At the rev-vdW-DF2 level, adsorbed MoCl<sub>4</sub> on the silicon-terminated (110) surface of Mo<sub>3</sub>Si already bearing 7.4 CH<sub>3</sub> per square nanometer (periodic surface cell of 1.35 square nanometres) (remark: the layer has a lower arrangement that the search missed; a rough estimate, and no saddle; the path's top lies elsewhere) shows an energy to press the molecule through the layer, relative to the gas of 0.45 eV.

According to ωB97M-V/C-PCM//B3LYP-D4 with no outer waters and a literature proton hydration energy, the aqueous-phase conversion of [Cr(SO<sub>4</sub>)(H<sub>2</sub>O)<sub>5</sub>]⁺ to [Cr(SO<sub>4</sub>)(OH)(H<sub>2</sub>O)<sub>4</sub>] with release of H⁺ (ligand, in any protonation state: sulfate) (remark: the same calculation in ωB97M-V/SMD missed its lab check) has a pKa at 25 °C of -5.1.

According to PW6B95-D3(BJ)//ωB97X-D3(BJ), the homogeneous gas-phase addition reaction Nb((CH<sub>3</sub>)<sub>3</sub>CN)(N(CH<sub>3</sub>)<sub>2</sub>)3 + SiH<sub>2</sub>Cl<sub>2</sub> → Nb(SiH<sub>2</sub>ClNC(CH<sub>3</sub>)<sub>3</sub>)(N(CH<sub>3</sub>)<sub>2</sub>)3Cl (remark: not checked against measurements) has a reaction enthalpy at 298 K of -90.2 kJ/mol.

According to DFT-r2SCAN, a pair made of a Zr-for-Sc substitution and H in an interstitial position (Zr<sub>Sc</sub>–H<sub>i</sub>) in C-type Sc<sub>2</sub>O<sub>3</sub> (defect charge 0, Sc site with CN = 6, host d(Sc–O) = 2.08–2.16 Å) has a Bader charge of O (mean over 2 atoms 1.9 Å from the defect's centre) of -1.35 e, a Bader charge of O (one atom 2.0 Å from the defect's centre) of -1.37 e, a Bader charge of O (one atom 2.6 Å from the defect's centre) of -1.39 e, a Bader charge of Sc (mean over 2 atoms 2.7 Å from the defect's centre) of 2.06 e, a Bader charge of Sc (one atom 2.9 Å from the defect's centre) of 2.08 e and a Bader charge of O (one atom 2.9 Å from the defect's centre) of -1.38 e.

According to DD-PBE0 on HSE06 geometries, a pair made of a Ge-for-Al substitution and an O-for-N substitution (Ge<sub>Al</sub>–O<sub>N</sub>) in w-AlN (charge +1, spin 1/2, about Cs symmetry, nucleus: Al with 4 N at 1.87 to 1.90 Å, 6.31 Å from the atom with the most spin, mean of 2 alike) (remark: this charge is never the stable one) has a quadrupole coupling eQVzz/h of ²⁷Al of 2.05 MHz and a net spin on the atom (in its Voronoi cell) of 0.002 electrons.

According to DFT-r2SCAN, an O atom (bonded to 4 Zn; 3.02 Å from the defect) at an O vacancy holding one H (charge -1; as H on metal; the missing O was bonded to 5 Zn; nearest metals Zn at 2.0 Å, Zn at 2.0 Å, Zn at 2.2 Å, Zn at 2.4 Å and Zn at 2.5 Å) in a-Ga-Zn-O (cation ratio Ga:Zn = 1:5) (remark: such values missed their lab check; a learned potential made the glass; it may ionize in a larger cell; metals trap two of the electrons, and in HSE06 such forms are almost never as stable as charge +1) has a quadrupole coupling C_Q of ¹⁷O of -0.64 MHz and a field-gradient asymmetry η of 0.32.

At the G0W0@ωB97X-D3(BJ)//ωB97X-D3(BJ) level, gaseous CrO2(NH2)2 (name: diamidodioxochromium) (remark: not checked against measurements; a structure keeps a stray imaginary mode) shows a binding energy of occupied level 1 (counted from the highest, with levels of like energy grouped) of 9.5 eV, a binding energy of occupied level 2 (counted from the highest, with levels of like energy grouped) of 11.3 eV, a binding energy of occupied level 3 (counted from the highest, with levels of like energy grouped) of 11.4 eV, a binding energy of occupied level 4 (counted from the highest, with levels of like energy grouped) of 12.5 eV, a binding energy of occupied level 5 (counted from the highest, with levels of like energy grouped) of 13.3 eV and a binding energy of occupied level 6 (counted from the highest, with levels of like energy grouped) of 13.9 eV.

At the DFT-r2SCAN level, a Ga atom (bonded to 4 O; 2.34 Å from the defect) at an O vacancy (charge +2; the missing O was bonded to 3 Ga; nearest metals Ga at 2.0 Å, Ga at 2.2 Å, Ga at 2.3 Å, Ga at 3.2 Å and In at 3.5 Å) in amorphous In-Ga oxide (In:Ga = 1:1) (remark: not checked against measurements; a learned potential made the glass; without the cell's charged background, about 0.2 eV higher per unit of positive charge; with the core hole its sign may differ) shows an initial-state Ga 1s binding-energy shift (relative to its element's mean in the defect-free film) of 0.32 eV and an initial-state Ga 1s binding-energy shift (relative to the same atom without the defect) of 0.25 eV.

At the PBEsol on r2SCAN geometries level, vacancy-mediated migration of La in Hf in P6<sub>3</sub>/mmc (on the Hf sublattice, in a pair with one Hf vacancy) (remark: the same calculation in r2SCAN missed its lab check on differences between solutes) shows an activation energy of diffusion with equilibrium vacancies of 2.98 eV and an activation energy of diffusion at a fixed vacancy concentration of 0.63 eV.

At the RPBE on r2SCAN geometries level, K substituted at the Ti position in non-crystalline Ti<sub>35</sub>Al<sub>15</sub>N<sub>50</sub> (mean of the per-site values) (remark: not checked against measurements; a learned potential made the glass; only 1 site gave a value; sites were chosen for an easy hop of the host's atom) shows a binding energy to a neighbouring Ti vacancy (positive if they attract) of 1.32 eV and a barrier to hop into a neighbouring Ti vacancy of 0.09 eV.

At the r2SCAN+rVV10 level, a surface Ti atom (bonded to 5 N and H, and to B of the adsorbate; 0.1 Å below the adsorbate-free surface's top heavy atom) beside the adsorbed product of the step BH3 → BH2* + H* on pristine TiN(100) (surface coverage 0.86 nm⁻²) (remark: the product may have lower forms) shows a shortest bond length Ti-N of 2.03 Å, a longest bond length Ti-N of 2.21 Å, a bond length Ti-H of 2.12 Å and a bond length Ti-B (to the adsorbate) of 2.50 Å.

At the transition-state theory on HSE06-D3(BJ)//r2SCAN+rVV10 level, the etch step (*O)Si(OH)3 + H2O(g) + H2O(g) → *OH + H2O(g) + Si(OH)4(g) (H2O breaking the last Si-O back bond, with a second H2O as the proton's relay; once the site has reacted with 2 H2O) on α-quartz SiO<sub>2</sub>(10-10) at 7.6 vicinal silanol groups/nm² (lateral cell size: 1.31 nm²) (remark: r2SCAN+rVV10 missed its lab check on barriers; a higher saddle may lie on the way; other bonds change too; the products lie above the transition state) shows a log10 of the rate constant of crossing the barrier in s⁻¹ (from the adsorbed state, 25 °C) of -15.5, a log10 of the rate constant of crossing the barrier in s⁻¹ (from the adsorbed state, 250 °C) of -3.9 and a log10 of the rate constant of crossing the barrier in s⁻¹ (from the adsorbed state, 600 °C) of 2.2.